Computed values

We ran r2SCAN on a (11-20) slab of As1 Ba2 Ge1 Pd6 [R-3m, rhombohedral] (13.3 Å slab) and found that its work function is 3.77 eV.
When a neutral C vacancy in Ti3C2As [P63/mmc] (48-atom cell, from the pure elements) is calculated with r2SCAN+D3(BJ) (remark: doubtful: it includes the strain energy of another functional's geometry), the formation energy is 2.47 eV.
When a neutral vacant Au site (VAu) in As1 Au1 Pd5 [P4/mmm, tetragonal] (supercell size: 28 atoms) is calculated with optB88-vdW, the density of states within about 0.4 eV of the Fermi level is 0.646 states/eV per atom.
We ran rVV10 on an atomically thin sheet of F2 I2 O6 Sn1 [P2<sub>1</sub>, monoclinic] (2-layer slab) and found that its cleavage energy is 0.50 J/m².
When H2 O5 V2 [C2/m, monoclinic] is calculated with PBEsol, the volume is 9.1 Å³ per atom.
We ran LDA on a (100) slab of Ni2 P2 U1 [I4/mmm, tetragonal] (5.6 Å slab) (remark: doubtful) and found that its work function is 4.25 eV.
We ran MS-PBEl on a neutral vacant B site (VB) (site 1 of 2) in As5 B2 Ga4 Sb1 [P3m1, trigonal] (supercell size: 36 atoms) (remark: doubtful: the moment doesn't fit the electron count, so bands are partly filled on this k-mesh) and found that its net spin moment of the cell is 1.375 μB and its largest spin moment on one atom is 0.131 μB.
When an In atom occupying a Ga lattice site (InGa) (site 2 of 3) in Al1 Au3 Ca2 Ga4 [C222, orthorhombic] (1 of 12 replaced) is calculated with HSE06, the density of states within about 0.4 eV of the Fermi level is 0.347 states/eV per atom.
We ran r2SCAN+SOC on Zn substituting for Nb in D022 NbAl3 [I4/mmm] (1 in 9) and found that its substitution energy is 3.21 eV.
We ran r2SCAN on Ag5 Au4 In1 Sn2 [P3m1, trigonal] and found that its density of states within about 0.4 eV of the Fermi level is 0.294 states/eV per atom.
We ran r2SCAN+D3(BJ) on Pt4 Se10 Sn1 [P-3m1, trigonal] and found that its formation energy is -0.44 eV per atom.
We ran B3PW91 on Ba3 O4 Pb1 [P4mm, tetragonal] and found that its theoretical band gap is 3.53 eV.
We ran PET-MAD-S 1.6 (machine-learned potential) on S3 Sc6 Se2 [C2/m, monoclinic] and found that its volume is 19.6 Å³ per atom.
We ran optPBE-vdW on Al3 Cu2 Sr1 [Cmcm, orthorhombic] and found that its density of states within about 0.4 eV of the Fermi level is 0.247 states/eV per atom.
When Ge1 Mg1 P4 Si1 Zn1 [I-4, tetragonal] is calculated with PBEsol, the hole mass (harmonic mean over directions) is 0.323 m_e, the shear modulus (Hill average) is 39.73 GPa, the Young's modulus (Hill average) is 102.2 GPa, the elastic constant C11 is 117.7 GPa, the elastic constant C12 is 58.72 GPa and the elastic constant C13 is 63.13 GPa.
When O6 Sn1 Ta2 [C2/m, monoclinic] is calculated with HSE06, the shortest distance between two atoms is 1.819 Å.
We ran PET-OMAD-S (machine-learned potential) on neutral antisite Ga on the Cu sublattice (GaCu) in chalcopyrite CuGaSe<sub>2</sub> [I-42d, tetragonal] (supercell size: 32 atoms, reference: pure elements) and found that its formation energy is 1.20 eV.
We ran r2SCAN on an atomically thin sheet of Mo1 S3 Se1 W1 (remark: doubtful) and found that its electron affinity is 4.33 eV.
We ran r2SCAN on a (11-20) slab of N2 S1 Sb1 Ti4 [P-6m2, hexagonal] (7.9 Å slab) and found that its density of states within about 0.2 eV of the Fermi level is 0.524 states/eV per atom.
We ran WC on a (100) slab of Ag2 Au1 In2 Pd2 [C2/m, monoclinic] (9.1 Å slab) and found that its density of states within about 0.2 eV of the Fermi level is 0.408 states/eV per atom.
When a (001) slab of Co1 Ir1 [I4<sub>1</sub>/amd, tetragonal] (5.6 Å slab) is calculated with HSE06, the magnetic moment is 1.45 μB per atom.
We ran WC on a (010) slab of Au1 Sb1 Sn4 [C2/c, monoclinic] (8.7 Å slab) and found that its work function is 4.50 eV.
We ran r2SCAN+SOC on C5 Ge2 Si7 [Imm2, orthorhombic] and found that its density of states within about 0.4 eV of the Fermi level is 0.116 states/eV per atom.
When a Ni atom occupying a Ge lattice site (NiGe) in cristobalite-type GeO<sub>2</sub> [P4<sub>1</sub>2<sub>1</sub>2, tetragonal] (1 of 8 replaced) is calculated with r2SCAN, the net spin moment of the cell is 4 μB and the largest spin moment on one atom is 2.096 μB.
We ran r2SCAN+SOC on a (110) slab of S3 Ta2 [P2<sub>1</sub>/m, monoclinic] (8.6 Å slab) and found that its ionization energy is 3.42 eV.
We ran r2SCAN on Cu1 Ge1 Ni5 Sc2 [Cm, monoclinic] and found that its volume is 13.4 Å³ per atom.
When Ga substituting for Cd (next to 3 S and 1 Se) in Cd2Zn4S5Se [Pm] (1 in 4) is calculated with r2SCAN, the theoretical widest gap near the Fermi level is 1.561 eV and the theoretical gap between filled and empty levels is 0.000 eV.
When Pb10TeSSe8 [P-1] is calculated with HSE06, the energy of mixing from Pb5SSe4 and Pb5TeSe4 in the C2/m structure is 3.674 meV/atom.
We ran HSE06 on a neutral Cu interstitial defect (Cu<sub>i</sub>) in O5 Ta1 V1 [Pmc2<sub>1</sub>, orthorhombic] (supercell size: 28 atoms) and found that its theoretical widest gap near the Fermi level is 0.946 eV, its theoretical gap between filled and empty levels is 0.748 eV, its net spin moment of the cell is 1 μB and its largest spin moment on one atom is 0.928 μB.
We ran PBEsol on a (11-20) slab of Au3 Pt1 [R-3m, rhombohedral] (5.7 Å slab) and found that its density of states within about 0.2 eV of the Fermi level is 0.507 states/eV per atom.
When a (110) slab of Hf2 V1 Zn1 [P4/mmm, tetragonal] (6.9 Å slab) is calculated with HSE06, the magnetic moment is 0.62 μB per atom.
We ran HSE06 on a neutral W vacancy in A15 W3Si [Pm-3n] (32-atom cell, Si-rich) (remark: doubtful: it includes the strain energy of another functional's geometry) and found that its formation energy is 1.91 eV.